Calculated properties

DFT (r2SCAN) gives Na₃VBr₆ (C2) a lattice constant a of 7.182 Å, a lattice constant b of 12.14 Å and a lattice constant c of 7.102 Å.
HISS+SOC predicts that an isolated sheet of SnWMoS₆ (Cm) (2 monolayers) has an electron effective mass of 1.50 m_e.
hybrid DFT (HSE06) gives the (010) facet of TaNb₂Mo₃ (Amm2) (9.6 Å thick film) (remark: doubtful: it includes the strain energy of another functional's geometry) a surface energy of 3.31 J/m2.
HSE06+D3 gives an isolated sheet of CaMgP₂Se₆ (R3) (4 monolayers) a calculated band gap of 3.16 eV.
PET-OMat-S (machine-learned potential) predicts that the (010) facet of La₆SbBi₅ (C2/m) (20.8 Å thick film) has a surface energy of 0.80 J/m2.
DFT (PBEsol) predicts that Sn4Hg2S3Te3 (Pm) has an onset of strong absorption (10 per μm) of 1.018 eV, a reflectance at 589 nm of 51.10 %, a refractive index at 589 nm of 4.129, an extinction coefficient at 589 nm of 2.733, a refractive index at 193 nm of 1.279 and an extinction coefficient at 193 nm of 1.896.
SevenNet-l3i5 (machine-learned potential) predicts that DyCuSb₂ (P4/nmm) has a lowest optical phonon at the zone centre (negative if imaginary) of 43.83 cm⁻¹.
GW (G0W0@HSE06) gives a substitutional Ge impurity at the C site in RbCrC₂O₆ (R3̄) (1-in-8 replacement) a calculated widest gap near the Fermi level of 5.858 eV and a calculated gap between filled and empty levels of 5.858 eV.
DFT (r2SCAN) gives the (100) surface of epsilon1-Cu3Ge (Pmmn) (4.2 Å film) a density of states within about 0.2 eV of the Fermi level of 0.380 states/eV per atom.
DFT (PBEsol) gives Li2SrSe2 (P-3m1) a hole mass (harmonic mean over directions) of 0.502 m_e, a shear modulus (Hill average) of 27.22 GPa, a Young's modulus (Hill average) of 66.38 GPa, an elastic constant C11 of 72.26 GPa and an elastic constant C12 of 19.04 GPa.
DFT (r2SCAN) gives neutral C in an interstitial position in Hf₃Zr₃TiN₈ (R3̄m) (periodic cell with 60 atoms) a density of states within about 0.4 eV of the Fermi level of 0.197 states/eV per atom.
DFT (r2SCAN) gives the (110) facet of Pd₂Au₂Ag₃ (C2/m) (7.3 Å thick film) a surface energy of 1.39 J/m2.
When CaCd2P2 (P-3m1) is measured, a = 4.277, c = 7.031 Å (CaAl2Si2 type, X-ray diffraction). DFT (r2SCAN) predicts that CaCd₂P₂ (P3̄m1) has a lattice constant a of 4.291 Å and a lattice constant c of 7.047 Å.
DD-RSH-CAM predicts that CdZnSnSe4 (I-4) has a calculated widest gap near the Fermi level of 2.170 eV and a calculated gap between filled and empty levels of 2.170 eV.
hybrid DFT (HSE06) gives Cu₂CdAlTe₄ (Fmm2) a density of states within about 0.4 eV of the Fermi level of 0.382 states/eV per atom.
PET-OMat-S (machine-learned potential) gives ordered In₀.₅Sc₀.₅N (Pmc2₁) a volume of 15.3 Å³/atom.
hybrid DFT (HSE06) gives the (110) facet of Li₂MgIn (Fm3̄m) (11.7 Å thick film) a calculated band gap of 0.00 eV.
hybrid DFT (HSE06) gives the (110) surface of Rh3CoGa4 (P4/mmm) (10.5 Å film) (remark: doubtful: the k-mesh, or the interpolation on it, may be too coarse) a work function of 4.71 eV.
PET-OMAD-S+D3(BJ) (machine-learned potential) predicts that BiSbTe₃ (P2₁/m) has a volume of 30.6 Å³/atom.
DFT (PBEsol) gives a neutral vacant Te site (site 1 of 3) in Pb₆S₂SeTe₃ (C2) (36-atom supercell, elemental reference states) a formation energy of 1.98 eV.
DFT (r2SCAN) gives the (100) surface of RbK2NbO4 (I-42m) (8.9 Å film) an ionization potential of 5.37 eV.
hybrid DFT (HSE06) gives the (110) surface of CoNi3Cu2 (P4mm) (7.0 Å film) a calculated band gap of 0.00 eV.
DFT (r2SCAN) gives neutral H in an interstitial position in MgGeP₂O₈ (C2/m) (periodic cell with 48 atoms) a largest shift of a host atom of 0.183 Å.
mBEEF predicts that Zr substituting for Bi in Ba2BiNbO6 (C2/c) (1 in 4) (remark: doubtful: it includes the strain energy of another functional's geometry) has a substitution energy of -5.79 eV.